Calculated properties

| formula | system | theory | remark | oxygen-17 quadrupolar coupling C_Q [MHz] |
|---|---|---|---|---|
| amorphous InGaZnO<sub>4</sub> with a low mass density of 5.53 g cm⁻³ | O atom (bonded to 1 In and 2 Ga; 2.73 Å from the defect) at an O vacancy holding two H (charge 0; as two H on metals; the missing O was bonded to 2 In and 2 Zn; nearest metals In at 2.0 Å, Zn at 2.2 Å, In at 2.3 Å, Zn at 2.5 Å and Zn at 3.5 Å) | HSE06 on r²SCAN geometries | such values missed their lab check; a learned potential made the glass | 5.71 |